First-principles data

1. α-cristobalite SiO2(101) with 4.9 single silanols per nm², Si atom (in C3H9O4Si; bonded to 2 O and C, and to O of the surface) of the adsorbed product of the step O-SiMe2(OMe)* + O3 → O-SiMe(OMe)(OOOMe)* (earlier: SiMe2(OMe)2 binds at O-H and loses OMe as MeOH), coverage 0.61 per nm²: PBEsol ΔSCF on r2SCAN+rVV10 geometries (remark: not checked against measurements; the product may have lower forms) core-level Si 2p3/2 binding-energy shift (relative to Si bonded to 2 O and 2 C in gaseous SiMe2(OMe)2) 1.20 eV
2. amorphous mixed oxide of indium, gallium and zinc in the atomic proportions 3:2:1, Ga atom (neighbours O at 1.82, 1.83, 1.85 and 1.92 Å; nearest metal Ga at 2.84 Å), defect-free, quenched sample 7: r²SCAN (remark: not checked against measurements; a learned potential made the glass) Ga 1s BE shift (initial state only) vs. mean Ga BE of the defect-free film 0.17 eV